- diamond cubic Si (Fd-3m), Sn on Si's site next to interstitial C, charge -1, spin 1/2, about Cs symmetry, nucleus: Si with 4 Si at 2.35 to 2.36 Å, 4.17 Å from the atom with the most spin: HSE06 (remark: probably depends on the cell's size) Voronoi atomic spin population ρ 0.002 electrons, s-projected spin magnetization within the atom's PAW sphere 0.002 electrons, net p-electron spin within the atom's projector augmented-wave sphere -0.001 electrons